Simulation summary

anatase TiO2 with 2 Y for Ti and 1 Mo for Ti in 16 formula units, lowest arrangement found, stress-free, space group P1, the ideal anatase cell's axes a ≤ b, single domain at 0 K and fixed strain
functional: DFT (LDA)
remark: the same calculation in r2SCAN+rVV10 missed its lab check; the cell is polar, so this may be a frozen ferroelectric's response
average static dielectric constant: 41.7
static κ along the a axis: 49.1
static permittivity ε<sub>b</sub>: 50.8
total (ionic + electronic) dielectric constant in the c direction: 25.1

W<sub>2</sub>C in P-31m, diffusion of interstitial Ta
functional: DFT (r2SCAN)
remark: not checked against measurements
activation energy for migration in the [001] direction: 1.86 eV
3D migration barrier: 1.99 eV
dissolution energy of Ta at the rate-limiting saddle point (reference: bulk tantalum): 7.13 eV
energy of the true interstitial relative to the lowest-energy configuration, in which it occupies a host site: 0.84 eV
migration barrier for purely interstitial diffusion, without occupying a host lattice site: 1.16 eV